Computed values

Tl2PdI4 (space group P4/mmm) by r2SCAN+rVV10 -> volume 40 Å³ per atom